When Si3H8* dissociation to SiH3SiH2* and SiH3* on the mixed Ni/Si termination of NiSi(010) (b < a < c setting) is calculated with rev-vdW-DF2 (remark: this method missed its lab check; an adsorbate has partly split), the activation barrier from the adsorbed reactant is 0.76 eV.

We ran optB88-vdW//rev-vdW-DF2 on the reaction Ir(chd)* → Ir(cyclo[CH2CHCHCHCHCH])* + H* on Ir(211) (chd: 1,3-cyclohexadiene) (remark: the same calculation in rev-vdW-DF2 missed its lab check; the barrier may be far too high, as the path may not begin at the reactant's lowest pose) and found that its activation barrier from the adsorbed reactant is 0.83 eV.

We ran r2SCAN+rVV10//rev-vdW-DF2 on the elementary step Ru(PF2)(PF3)2* + * → Ru(PF2)(PF3)* + PF3* on Ru(0001) (remark: the same calculation in rev-vdW-DF2 missed its lab check; an earlier saddle may be higher) and found that its activation barrier from the adsorbed reactant is 0.31 eV.

We ran optB88-vdW//rev-vdW-DF2 on the reaction Hacac* → acac* + H* on Si-terminated IrSi(011) (axes b < a < c) (Hacac: acetylacetone (enol), acac: acetylacetonate) (remark: the same calculation in rev-vdW-DF2 missed its lab check) and found that its activation barrier from the adsorbed reactant is 0.42 eV and its energy of the transition state relative to the gas-phase reactant is -1.28 eV.

When the decomposition of adsorbed Mo(acac)2 to adsorbed Mo(acac) and adsorbed acetylacetonate on Mo(110) (acac: acetylacetonate) is calculated with optB88-vdW//rev-vdW-DF2 (remark: the same calculation in rev-vdW-DF2 missed its lab check; only an estimate, as no saddle converged), the activation barrier from the adsorbed reactant is 1.72 eV.

We ran r2SCAN+rVV10//rev-vdW-DF2 on the reaction Mo(CH3NCH2)(N(CH3)2)* → Mo(N(CH3)2)* + CH3NCH2* on Si-terminated Mo3Si(110) (remark: the same calculation in rev-vdW-DF2 missed its lab check) and found that its activation barrier from the adsorbed reactant is 1.23 eV.

When the reaction Ni(CH2CHCH2)(Cp)* → Ni(cyclo[CCHCHCHCH])(CH2CHCH2)* + H* on Ni(111) is calculated with optB88-vdW//rev-vdW-DF2 (remark: the same calculation in rev-vdW-DF2 missed its lab check), the activation barrier from the adsorbed reactant is 0.53 eV and the energy of the transition state relative to the gas-phase reactant is -0.50 eV.

We ran r2SCAN+rVV10//rev-vdW-DF2 on the reaction Ti(N(CH3)2)2Cl2* → Ti(CH3NCH2)(N(CH3)2)Cl2* + H* on Al-terminated γ-TiAl(110) (remark: the same calculation in rev-vdW-DF2 missed its lab check; the slab's lower magnetic state isn't used) and found that its activation barrier from the adsorbed reactant is 1.41 eV and its energy of the transition state relative to the gas-phase reactant is -1.10 eV.